Computed values

- an N dangling bond (backed by three Ga) with added F near the interface of Si3N4 on the polar faces of Al0.25Ga0.75N, 1.0 Å into the Al0.25Ga0.75N from interface 2, the N face, (000-1), of Al0.25Ga0.75N against Si3N4: HSE (remark: one site in one model; a lower structure may be missing; the passivant doesn't stay bonded at the defect; the defect moves or rebonds away from this site; its depth differs with its charge; this method missed its lab check) energy of the -1/-2 transition level relative to the valence-band edge of Al$_{0.25}$Ga$_{0.75}$N 2.05 eV